We ran DD-PBE0 on HSE06 geometries on La on Hf's site in HfO2 (space group Pca21) (charge +2, spin 3/2, about C1 symmetry) (remark: a lower, rearranged state exists; the ground state is unsure; the defect's images may have set the spin's place; the electron may be partly the host's own) and found that its net spin on all the Hf atoms is -0.09 electrons, its net spin on all the La atoms is 0.04 electrons and its net spin on all the O atoms is 3.05 electrons. We ran PBEsol on W_6 cluster on the clean m-WO3(001) surface (lowest-energy structure found, unreacted with the surface) (remark: the same calculation in r2SCAN+rVV10 missed its lab check; may include a change of the surface itself; an atom lies within the surface; includes the cost of raising sunken adatoms to the surface; rests on an intact structure that is metastable against reacting with the surface) and found that its binding energy per atom against isolated adatoms (positive if bound) is -0.50 eV and its energy to detach one atom as an isolated adatom is -0.70 eV. We ran optB86b-vdW on r2SCAN geometries on Zn migration by the vacancy mechanism in Re (space group P63/mmc) (on Re's site, paired with a vacancy of Re) (remark: not checked against measurements) and found that its migration barrier (in all three dimensions) is 1.78 eV, its top of the highest hop in which the guest moves (above the lowest guest-vacancy pair) is 1.19 eV and its solute-vacancy binding energy (positive if they attract) is 0.21 eV. When an O atom (bonded to 4 In; 3.40 Å from the defect) at an O vacancy with one H 2.8 Å away (charge -1; as H on metal; the missing O was bonded to 4 In; the metals nearest to the vacant site are In at 1.8 Å, In at 2.1 Å, In at 2.1 Å, In at 2.6 Å and In at 3.7 Å) in In2O3 with an amorphous structure is calculated with r²SCAN (remark: such values missed their lab check; a learned potential made the glass; it may ionize in a larger cell; metals trap two of the electrons, and in HSE06 such forms are almost never as stable as charge +1; the sign means little, as η is near 1), the quadrupole coupling C_Q of ¹⁷O is -1.92 MHz and the field-gradient asymmetry η is 0.94. We ran optB86b-vdW on r2SCAN geometries on antimony diffusion via vacancies in ZrC (zirconium monocarbide) (space group Fm-3m) (substituting for Zr, as a complex with a vacant Zr site) (remark: not checked against measurements; a lower path may be missing; activation energies built on it missed their lab check) and found that its migration barrier (in all three dimensions) is 5.40 eV and its top of the highest hop in which the guest moves (above the lowest guest-vacancy pair) is 3.12 eV. We ran ωB97M-V/SMD//B3LYP-D4 on the reaction in which HO2⁻ in water oxidizes the silicon–silicon bond of the Si model cluster SiH2(SiH3)-SiH3 (cluster-continuum, 1 added explicit waters, etchant at 1 M, stepwise oxidative path) (remark: this method missed its lab check; with so few waters the separated reactants lie too high, so the etchant seems too reactive) and found that its electronic energy of the reactant complex relative to the separated reactants is -26.9 kJ/mol, its electronic energy of the first transition state relative to the separated reactants (Si-O forms) is -26.9 kJ/mol, its electronic energy of the intermediate relative to the separated reactants (with the bond whole) is -47.3 kJ/mol, its electronic energy of the second transition state relative to the separated reactants (Si-O forms, Si-Si breaks and O-O breaks) is -10.3 kJ/mol and its electronic energy of the product complex relative to the separated reactants is -552.5 kJ/mol. We ran HSE06 + transition-state theory with r2SCAN prefactors on interstitial H in amorphous InGaZnO4 of low density (5.53 g/cm³) (168-atom sample no. 8) (remark: a learned potential made the glass; the activation energy is too high, to judge by measurements) and found that its log10 of the defect's diffusivity in cm²/s (charge +1, at 100 °C) is -18.8, its log10 of the defect's diffusivity in cm²/s (charge +1, at 200 °C) is -15.0, its log10 of the defect's diffusivity in cm²/s (charge +1, at 300 °C) is -12.6 and its log10 of the defect's diffusivity in cm²/s (charge +1, at 400 °C) is -10.9. When the adsorbed Cl atom on suspended monolayer GeSe with the puckered, black-phosphorus-like structure is calculated with rev-vdW-DF2, the most stable charge with Fermi level in mid gap is -1 e. When Sn-doped Σ11 (113)[1-10] symmetric tilt grain boundary in bcc Mo (solute on the Mo site 3.1 Å away from the interface plane, boundary area of 0.99 nm² per solute atom) is calculated with r²SCAN (remark: this method missed its lab check), the segregation energy from a substitutional site in bulk Mo (negative if bound) is -0.53 eV. When a single F adatom on Pt(111) is calculated with transition-state theory on PBEsol with r2SCAN+rVV10's prefactor (remark: the same calculation in r2SCAN+rVV10 missed its lab check on barriers), the rate per path of hopping in the easiest direction (25 °C) is 1.9e+09 s⁻¹, the rate per path of hopping in the easiest direction (100 °C) is 8.2e+09 s⁻¹, the rate per path of hopping in the easiest direction (250 °C) is 4.5e+10 s⁻¹ and the rate per path of hopping in the easiest direction (400 °C) is 1.2e+11 s⁻¹. When CH3CH(CH3)OH(ads) → CH3CH(CH3)O(ads) + H(ads) on Ru(0001) with 1.3 nm⁻² of preadsorbed hexafluoroacetylacetonate (1.59 nm² cell, hfac: hexafluoroacetylacetonate) is calculated with rev-vdW-DF2 (remark: this method missed its lab check on clean surfaces' barriers; the barrier may be too high, as the path starts above the reactants' lowest state; any barrier to entering the layer is left out), the energy of the transition state relative to the gas-phase reactant is -0.35 eV. When the etch step *GaBr2 + HBr(g) → *GaBr2-Br + H (on 1 O) (HBr splitting its H-Br bond; once the site has reacted with 2 HBr) on pristine β-Ga2O3(010) (lateral cell size: 1.37 nm²) is calculated with r2SCAN+rVV10 (remark: not checked against measurements; other bonds change too; the surface is metastable, as it has a lower form), the reaction energy (from the separated reactants to the product) is -1.96 eV.